Computed values

formula  symmetry  system  theory  adsorption energy of whole H2O in r2SCAN [eV]
Sc2CoIn intermetallic  Fm-3m, No. 225  (110) surface plane  r²SCAN  -1.17
Pd8Si2P  C2/m  (201) surface  r²SCAN  -0.47
Ta  Im-3m, No. 229  (110) surface plane  r²SCAN  -0.68
Cu33Ag7 intermetallic  P1, No. 1  (001) surface plane  r²SCAN  -0.56
HfAu2 intermetallic  I4/mmm, No. 139  (001) surface plane  r²SCAN  -0.25
NiSi3  P21/m  (100) surface  r²SCAN  -0.34
hafnium germanide (Hf3Ge2)  P4/mbm, No. 127  (211) surface plane  r²SCAN  -1.39
TiGeSi  Cmcm, No. 63  (010) surface plane  r²SCAN  -0.28
B2 ZrCo  Pm-3m  (110) surface  r²SCAN  -0.90
YFe4Al8  I4/mmm  (110) surface  r²SCAN  -0.71
zirconium tin nitride (Zr2SnN)  P63/mmc, No. 194  (0001) surface plane  r²SCAN  -0.81
neodymium iron boride (NdFe12B6)  R-3m, No. 166  (02-21) surface plane  r²SCAN  -0.84
RuIr3 intermetallic  I4/mmm, No. 139  (112) surface plane  r²SCAN  -0.67
Cu3Au-type TiPt3  -  (111) surface plane  r²SCAN  -0.95
Zr4GeN2  Cmcm, No. 63  (130) surface plane  r²SCAN  -0.86
rhombohedral Th2Fe7  R-3m, No. 166  (0001) surface plane  r²SCAN  -0.71
vanadium antimonide (V2Sb)  P4/nmm, No. 129  (001) surface plane  r²SCAN  -0.11
titanium niobium carbide (Ti2Nb3C5)  Immm, No. 71  (001) surface plane  r²SCAN  -0.64
Bi3SbTe2  C2/c, No. 15  (110) surface plane  r²SCAN  -0.28
TiNi4Ga3 intermetallic  Im-3m, No. 229  (110) surface plane  r²SCAN  -1.06
Sm2Cd3Sn3 intermetallic  Pmmm, No. 47  (112) surface plane  r²SCAN  -0.85
zirconium telluride (Zr2Te)  C2/m, No. 12  (001) surface plane  r²SCAN  -0.77
Ni7Ir3 intermetallic  C2/m, No. 12  (11-2) surface plane  r²SCAN  -0.51
titanium niobium carbide (TiNbC2)  R-3m, No. 166  (10-14) surface plane  r²SCAN  -0.59
nickel silicide (Ni5Si)  Cmmm, No. 65  (131) surface plane  r²SCAN  -0.48
zirconium indium nitride (Zr2InN)  P63/mmc, No. 194  (10-10) surface plane  r²SCAN  -0.84
Mn3Ga2Al2 intermetallic  C2/m, No. 12  (112) surface plane  r²SCAN  -0.38
MnB  Cmcm  (010) surface  r²SCAN  -0.43
Ta8Sn intermetallic  I4/mmm, No. 139  (110) surface plane  r²SCAN  -0.71
indium bismuth telluride (In4BiTe2)  I41/amd, No. 141  (103) surface plane  r²SCAN  -0.41
Hf2Co3Ni4  C2/m  (001) surface  r²SCAN  -0.74
HfZrN  Pmn21  (011) surface  r²SCAN  -1.15